| Crystal | Space group | Theory | Result |
|---|---|---|---|
| Ti<sub>2</sub>GeN | R-3m | r2SCAN | ω<sub>p</sub> 5.31 eV; root mean square (RMS) electron velocity on the Fermi surface 5.21 ×10⁵ m/s; bulk resistivity × electron mean free path 10.1 ×10⁻¹⁶ Ω m²; plasma frequency along the direction where it is lowest 4.08 eV; ħω_p (max) 5.83 eV; ρ × λ (best axis) 8.52 ×10⁻¹⁶ Ω m² |
| LiEuH3 | Pm-3m | r2SCAN | ω<sub>p</sub> 1.07 eV; root mean square (RMS) electron velocity on the Fermi surface 3.29 ×10⁵ m/s; bulk resistivity × electron mean free path 149 ×10⁻¹⁶ Ω m²; degree of transport spin polarisation 100 % |
| Y<sub>2</sub>PdAl<sub>3</sub> | P6<sub>3</sub>/mmc | r2SCAN | ω<sub>p</sub> 3.59 eV; root mean square (RMS) electron velocity on the Fermi surface 3.80 ×10⁵ m/s; bulk resistivity × electron mean free path 15.4 ×10⁻¹⁶ Ω m²; plasma frequency along the direction where it is lowest 3.34 eV; ħω_p (max) 4.05 eV; ρ × λ (best axis) 12.0 ×10⁻¹⁶ Ω m² |
| YNi2Al2 | P4/nmm | r2SCAN | ω<sub>p</sub> 4.72 eV; root mean square (RMS) electron velocity on the Fermi surface 4.31 ×10⁵ m/s; bulk resistivity × electron mean free path 10.1 ×10⁻¹⁶ Ω m²; plasma frequency along the direction where it is lowest 3.37 eV; ħω_p (max) 5.26 eV; ρ × λ (best axis) 7.93 ×10⁻¹⁶ Ω m² |
| BaSc<sub>4</sub>In<sub>5</sub> | P4/mmm | r2SCAN | ω<sub>p</sub> 3.09 eV; root mean square (RMS) electron velocity on the Fermi surface 3.81 ×10⁵ m/s; bulk resistivity × electron mean free path 23.0 ×10⁻¹⁶ Ω m²; plasma frequency along the direction where it is lowest 1.87 eV; ħω_p (max) 3.55 eV; ρ × λ (best axis) 16.8 ×10⁻¹⁶ Ω m² |
| La<sub>4</sub>NTeSe<sub>2</sub> | Cmcm | r2SCAN+rVV10 | ω<sub>p</sub> 2.14 eV; root mean square (RMS) electron velocity on the Fermi surface 2.65 ×10⁵ m/s; bulk resistivity × electron mean free path 30.6 ×10⁻¹⁶ Ω m²; plasma frequency along the direction where it is lowest 1.63 eV; ħω_p (max) 2.49 eV; ρ × λ (best axis) 22.9 ×10⁻¹⁶ Ω m² |
| TiZn12 | I4/mmm | r2SCAN | ω<sub>p</sub> 3.64 eV; root mean square (RMS) electron velocity on the Fermi surface 5.76 ×10⁵ m/s; bulk resistivity × electron mean free path 23.8 ×10⁻¹⁶ Ω m²; plasma frequency along the direction where it is lowest 3.14 eV; ħω_p (max) 4.48 eV; ρ × λ (best axis) 17.4 ×10⁻¹⁶ Ω m² |
| Co<sub>2</sub>Rh<sub>3</sub> | C2/m | r2SCAN | ω<sub>p</sub> 5.30 eV; root mean square (RMS) electron velocity on the Fermi surface 3.52 ×10⁵ m/s; bulk resistivity × electron mean free path 7.06 ×10⁻¹⁶ Ω m²; plasma frequency along the direction where it is lowest 4.51 eV; ħω_p (max) 6.26 eV; ρ × λ (best axis) 5.23 ×10⁻¹⁶ Ω m² |